Compound & Space group & System & Theory & Remark & Result & expt. \\
\hline
InGa2AsSb2 & P3m1 & - & LDA & - & volume per atom 27.9 Å³ per atom & - \\
CaLaPdGa & F-43m, No. 216 & - & HSEsol & - & volume per atom 23.9 Å³ per atom & - \\
LiNbIrGa & F-43m, No. 216 & - & GGA-PBEsol & - & harmonic mean of the directional hole effective masses 0.237 m_0; modulus of rigidity (Hill average) 88.19 GPa; E_Hill 228.4 GPa; elastic stiffness constant C11 250.7 GPa; elastic stiffness constant C12 153.5 GPa & - \\
NbTiN & P4/nmm, No. 129 & - & r²SCAN+SOC & - & calculated electronic band gap 0.00 eV & - \\
Y4Sc2WO12 & P1, No. 1 & - & PET-MAD-S 1.6 (machine-learned potential) & - & K_0 150 GPa & - \\
cubic Cs2NaAlF6 & Fm-3m, No. 225 & -2% biaxial strain in the (001) plane & LDA & - & energy relative to the unstrained structure 2.619 meV atom⁻¹; direction-averaged in-plane stress σ_ip (positive for tension) -1.471 GPa & - \\
La4N2O3 & C2/m, No. 12 & - & GGA-PBEsol & - & calculated min. direct gap 1.644 eV & - \\
BaCuSi2 & R-3m, No. 166 & - & r²SCAN & - & calculated electronic band gap 0.00 eV & - \\
Zn2HfO4 & C2/m, No. 12 & +0.5% biaxial strain in the (010) plane & r²SCAN & without LO-TO splitting & highest phonon wavenumber at q = 0 (without LO–TO splitting) 731 1/cm & - \\
YRu2Ga3 & P6/mmm & - & PET-MAD-S 1.6 (machine-learned potential) & - & formation energy from the elements -0.56 eV/atom & - \\
Co9Cu2Pd & Immm, No. 71 & - & MACE-MPA-0 (machine-learned potential) & - & formation energy from the elements 0.11 eV/atom & - \\
D019 Fe3Sn & - & -1% uniaxial strain along [1-100] & GGA-PBEsol & - & calculated electronic band gap 0.00 eV & - \\
ZnRhIn2 & P4/mmm, No. 123 & - & LDA & - & formation energy from the elements -0.09 eV/atom & - \\
Cs2H2S & C2/c, No. 15 & - & PET-MAD-S 1.6 (machine-learned potential) & - & volume per atom 27.9 Å³ per atom & - \\
ordered NaSbS0.5TeSe0.5 & P1, No. 1 & - & DD-RSH-CAM & - & calculated electronic band gap 1.02 eV & - \\
Ag2ZnGeS4 & I-42m & - & HSE & - & calculated electronic band gap 1.79 eV & band gap = 2.5 eV (tetragonal) \\